First-principles data

| formula | space group | system | method | remark | result |
|---|---|---|---|---|---|
| MoRh6Sn | P4/mmm, no. 123 | - | PET-OMAD-S (machine-learned potential) | - | lowest optical phonon frequency at Γ (imaginary shown as negative) 124.3 cm⁻¹ |
| NaLi3B2F10 | C2/m, no. 12 | -0.5% biaxial strain in the (001) plane | DFT-HSE06 | - | lowest optical phonon frequency at Γ (imaginary shown as negative) -100.5 cm⁻¹ |
| HfVAl | P4/nmm | - | PET-OMat-S (machine-learned potential) | - | lowest optical phonon frequency at Γ (imaginary shown as negative) 89.54 cm⁻¹ |
| AuCuGa2O4 | P-6m2, no. 187 | at 8 GPa | MACE-MPA-0 (machine-learned potential) | - | lowest optical phonon frequency at Γ (imaginary shown as negative) 44.81 cm⁻¹ |
| Li2ScTlS2Se2 | P1, no. 1 | -1.5% uniaxial strain along [010] | PET-MAD-S 1.6 (machine-learned potential) | - | lowest optical phonon frequency at Γ (imaginary shown as negative) 65.49 cm⁻¹ |
| Zr3S2Se4 | P-3m1, no. 164 | - | r²SCAN+D3(BJ) | - | lowest optical phonon frequency at Γ (imaginary shown as negative) 22.51 cm⁻¹ |
| ordered Si0.5Ge0.125Sn0.375 | Pmm2, no. 25 | - | DFT-HSE06 | - | lowest optical phonon frequency at Γ (imaginary shown as negative) 69.86 cm⁻¹ |
| Cs2RbRhF6 | R-3, no. 148 | - | DFT-r2SCAN | doubtful: this method may have relaxed the cell to another structure than the given one | lowest optical phonon frequency at Γ (imaginary shown as negative) 32.71 cm⁻¹; average high-frequency dielectric constant 2.409 |
| Ta2CoAl3 | R-3m, no. 166 | -0.5% uniaxial strain along [11-20] | EAM (force field) | doubtful: it relaxed to a cell whose proportions differ from the given one's by over 8% | lowest optical phonon frequency at Γ (imaginary shown as negative) -50.11 cm⁻¹ |
| NbAg4 | I4/m, no. 87 | - | DFT (LDA) | - | lowest optical phonon frequency at Γ (imaginary shown as negative) 126.0 cm⁻¹ |
| Al4NPAs2 | I-4, no. 82 | - | PET-OMAD-S+D3(BJ) (machine-learned potential) | - | lowest optical phonon frequency at Γ (imaginary shown as negative) 98.13 cm⁻¹; Tr(κ_L)/3 at 300 K 25.41 W/mK; phonon thermal conductivity κ_ph in the plane normal to c at 300 K 26.67 W/mK; c-axis lattice thermal conductivity at 300 K 22.89 W/mK; isotropic average of the lattice thermal conductivity tensor at 300 K in the absence of isotopic disorder 25.41 W/mK |
| Cs3Li3P2 | R-3m | - | WC | - | lowest optical phonon frequency at Γ (imaginary shown as negative) 41.03 cm⁻¹ |
| Ti2MnB2 | Cmmm | - | DFT-PBEsol | - | lowest optical phonon frequency at Γ (imaginary shown as negative) 229.9 cm⁻¹ |
| CdCl2-type nickel dioxide | - | - | optPBE-vdW | - | lowest optical phonon frequency at Γ (imaginary shown as negative) 475.7 cm⁻¹ |
| Al4N3P | Pm, no. 6 | +3% biaxial strain in the (001) plane, other dimensions held | DFT-r2SCAN | - | lowest optical phonon frequency at Γ (imaginary shown as negative) 175.8 cm⁻¹ |
| CaLa2Te3 | P-3m1 | - | DFT-HSE06 | - | lowest optical phonon frequency at Γ (imaginary shown as negative) 71.76 cm⁻¹ |
| Cu3Sn | P6_3/mmc, no. 194 | +1.5% biaxial strain in the (11-20) plane | DFT-PBEsol | - | lowest optical phonon frequency at Γ (imaginary shown as negative) 86.29 cm⁻¹ |
| MnCo | Pm-3m | +2.4% biaxial strain in the (110) plane | DFT-PBEsol | - | lowest optical phonon frequency at Γ (imaginary shown as negative) 241.1 cm⁻¹ |
| CaZrN2 | R-3m | at 12 GPa | WC | - | lowest optical phonon frequency at Γ (imaginary shown as negative) 179.8 cm⁻¹ |
| InSbS3 | Cmc2_1, no. 36 | +2.4% uniaxial strain along [010] | PET-OMat-S+D3(BJ) (machine-learned potential) | - | lowest optical phonon frequency at Γ (imaginary shown as negative) 31.27 cm⁻¹ |
| Ca2PdAu | Fm-3m, no. 225 | -1% biaxial strain in the (110) plane | DFT-PBEsol | - | lowest optical phonon frequency at Γ (imaginary shown as negative) 55.22 cm⁻¹ |
| PbSi4C | Imm2 | -3.6% uniaxial strain along [010] | PET-OMat-S (machine-learned potential) | - | lowest optical phonon frequency at Γ (imaginary shown as negative) 73.24 cm⁻¹ |
| lithium orthotantalate | C2/m, no. 12 | -1% biaxial strain in the (001) plane | DFT-r2SCAN | - | lowest optical phonon frequency at Γ (imaginary shown as negative) 111.6 cm⁻¹; average high-frequency dielectric constant 3.735; n_avg (long-wavelength limit, mean over directions) 1.933 |
| Mo2NiAl3 | R-3m, no. 166 | - | DFT-HSE06 | - | lowest optical phonon frequency at Γ (imaginary shown as negative) 144.2 cm⁻¹ |
| BaCuZnAs2 | I-4m2, no. 119 | - | SevenNet-l3i5 (machine-learned potential) | - | lowest optical phonon frequency at Γ (imaginary shown as negative) -29.44 cm⁻¹ |
| ordered Sc0.5In0.5N | P3m1, no. 156 | - | DFT-r2SCAN | - | lowest optical phonon frequency at Γ (imaginary shown as negative) 126.3 cm⁻¹; Tr(κ_L)/3 at 300 K 65.14 W/mK; phonon thermal conductivity κ_ph in the plane normal to c at 300 K 74.13 W/mK; c-axis lattice thermal conductivity at 300 K 47.17 W/mK; isotropic average of the lattice thermal conductivity tensor at 300 K in the absence of isotopic disorder 65.46 W/mK |
| Mg2Cd2HgTe5 | R3m, no. 160 | - | PET-MAD-S 1.6 (machine-learned potential) | - | lowest optical phonon frequency at Γ (imaginary shown as negative) 13.36 cm⁻¹ |
| Zn5Se3STe | Cm, no. 8 | +1% biaxial strain in the (001) plane | DFT-PBEsol | - | lowest optical phonon frequency at Γ (imaginary shown as negative) 49.42 cm⁻¹ |
| ordered Si0.5Ge0.5 | P6_3mc, no. 186 | - | DFT-r2SCAN | - | lowest optical phonon frequency at Γ (imaginary shown as negative) 53.95 cm⁻¹ |
| ScHAt2 | P6_3/mmc, no. 194 | - | r²SCAN+D3(BJ) | - | lowest optical phonon frequency at Γ (imaginary shown as negative) 12.01 cm⁻¹ |
| CuSnBi | P6_3mc, no. 186 | at 1 GPa | DFT-r2SCAN | - | lowest optical phonon frequency at Γ (imaginary shown as negative) 31.12 cm⁻¹ |
| Ba3MoO6 | C2/m | +2% biaxial strain in the (010) plane | DFT-PBEsol | - | lowest optical phonon frequency at Γ (imaginary shown as negative) 71.76 cm⁻¹; average high-frequency dielectric constant 4.911; n_avg (long-wavelength limit, mean over directions) 2.216 |